First-principles data

At the r2SCAN level, Sc3Au4Sn4 [Immm, no. 71] shows a shortest Au–Sn bond length of 2.65 Å, a shortest Sc–Sn bond length of 3.05 Å and a shortest Sc–Au bond length of 3.06 Å.
According to r2SCAN+rVV10, CsUSe2F [P21/m, no. 11] has a shortest U–F bond length of 2.10 Å, a shortest U–Se bond length of 2.81 Å and a shortest Cs–F bond length of 2.92 Å.
According to r2SCAN, RhTe2 [C2/m] has a shortest Rh–Te bond length of 2.61 Å.
According to r2SCAN+rVV10, Zn(H2SO4)2(HSO4)2 [P21/c, no. 14] has a shortest H–O bond length of 1.00 Å, a shortest S–O bond length of 1.44 Å and a shortest Zn–O bond length of 2.04 Å.
At the r2SCAN+U+rVV10 level, Rb2BaMnI6 [R-3] shows a shortest Mn–I bond length of 2.92 Å, a shortest Ba–I bond length of 3.39 Å and a shortest Rb–I bond length of 3.63 Å.
According to r2SCAN, Sc3PtIn2 [Cmmm, no. 65] has a shortest Sc–Pt bond length of 2.71 Å and a shortest Sc–In bond length of 2.96 Å.
At the r2SCAN level, Ag2CrV2S6 [C2/m] shows a shortest V–S bond length of 2.31 Å, a shortest Ag–S bond length of 2.36 Å and a shortest Cr–S bond length of 2.38 Å.
At the r2SCAN level, TaNiIr2 [P4/mmm] shows a shortest Ni–Ir bond length of 2.69 Å and a shortest Ta–Ir bond length of 2.69 Å.
According to r2SCAN+rVV10, Ra3ThTe7 [Imm2] has a first-neighbor distance r(Te–Te) of 2.77 Å, a shortest Th–Te bond length of 3.18 Å and a shortest Ra–Te bond length of 3.55 Å.
At the r2SCAN level, LiBaHgF6 [P312] shows a shortest Li–F bond length of 2.04 Å, a shortest Hg–F bond length of 2.18 Å and a shortest Ba–F bond length of 2.62 Å.
At the r2SCAN+rVV10 level, C13H13NOS [Pc, no. 7] shows a shortest H–O bond length of 1.00 Å, a shortest H–N bond length of 1.02 Å, a shortest C–H bond length of 1.08 Å, a shortest C–O bond length of 1.37 Å, a first-neighbor distance r(C–C) of 1.39 Å and a shortest C–S bond length of 1.77 Å.
According to r2SCAN, ZnMnN [Cm, no. 8] has a shortest Mn–N bond length of 1.88 Å and a shortest Zn–N bond length of 1.95 Å.
At the r2SCAN level, BaAuZn2Al [Imm2, no. 44] shows a first-neighbor distance r(Zn–Zn) of 2.59 Å, a shortest Au–Al bond length of 2.62 Å and a shortest Ba–Zn bond length of 3.48 Å.
According to r2SCAN, Ti4ZnAlC2 [P-6m2] has a shortest Ti–C bond length of 2.10 Å, a shortest Ti–Zn bond length of 2.86 Å and a shortest Ti–Al bond length of 2.88 Å.
At the r2SCAN+rVV10 level, Yb2MgSe4 [Fd-3m] shows a shortest Mg–Se bond length of 2.57 Å and a shortest Yb–Se bond length of 2.82 Å.
According to r2SCAN+U+rVV10, Cs3Ag2CoCl9 [P-3m1] has a shortest Co–Cl bond length of 2.44 Å, a shortest Ag–Cl bond length of 2.54 Å and a shortest Cs–Cl bond length of 3.56 Å.